Ba2In2O5 (C2/m) | r2SCAN+D3(BJ)-ATM | formation enthalpy: -2.29 eV per atom
Al5N2P2Sb (R3m), uniaxial [11-20] strain of +1.5% | GGA-PBEsol | energy relative to the unstrained structure: 1.435 meV/atom | uniaxial stress (tension positive): 1.736 GPa